transition-state theory on optB88-vdW//r²SCAN+rVV10 run on amorphous SiO2 with 4.1 OH per nm², reaction [C4H10O3P]* + Ru(dmbd)(CO)3 → [C4H10O3P]Ru(dmbd)(CO)2* + CO (Ru(dmbd)(CO)3 = tricarbonyl(2,3-dimethylbutadiene)ruthenium) at a full inhibitor layer of butylphosphonic acid (bound by BuPO3H2 + OH* → PC4H10O3* + H2O; 3.4 per nm²), 1.45 nm² cell, gas at 10 Pa (remark: not checked against measurements; an unconfirmed saddle; one patch of a glass that a learned potential made; the slab has a lower form; with estimated vibrations) finished: log10 of net reaction events per site per second at 150 °C, disregarding competing reactions = -8.1, log10 of net reaction events per site per second at 250 °C, disregarding competing reactions = -6.8, log10 of net reaction events per site per second at 350 °C, disregarding competing reactions = -5.8